Task: estimate the r2SCAN result for intermetallic MgRhZn [#74] (on the lattice of MgAgZn).
Answer: calculated bandgap 0.00 eV

Task: estimate the TASK result for sodium yttrium fluoride [#123].
Answer: calculated bandgap 9.40 eV

Task: estimate the r2SCAN result for Sn2GeSi [P-4m2] (-1.5% biaxial strain in the (001) plane).
Answer: calculated bandgap 0.23 eV

Q: What does PBEsol give for intermetallic ScAgNiSn [#216]?
A: The calculated bandgap is 0.00 eV.

Task: estimate the SCAN result for LaAgF4 [P4/mmm].
Answer: calculated bandgap 3.15 eV

Q: What does r2SCAN0 give for cesium barium antimonide (CsBaSb) [#129]?
A: The calculated bandgap is 2.27 eV.

Task: estimate the HLE16 result for barium lutetium gold oxide (Ba$_{2}$LuAuO$_{6}$) [#225].
Answer: calculated bandgap 1.09 eV

Q: What does B1WC give for NaLiRb2S2 [C2]?
A: The calculated bandgap is 2.92 eV.

Task: estimate the HSE06 result for CaS2SeTeZn3 [Pmm2].
Answer: calculated bandgap 1.99 eV

Task: estimate the r2SCAN result for antifluorite sodium selenide.
Answer: calculated bandgap 2.68 eV

Task: estimate the PBEsol result for Cd$_{2}$Hg$_{2}$SeS$_{3}$ [#5] (remark: doubtful: the gap is so narrow that the bands may be crossed or inverted).
Answer: calculated bandgap 0.07 eV

Task: estimate the RS-DDH result for sodium lithium strontium oxide (Na$_{3}$LiSr$_{2}$O$_{4}$) [#8] (+1% biaxial strain in the (100) plane).
Answer: calculated bandgap 5.65 eV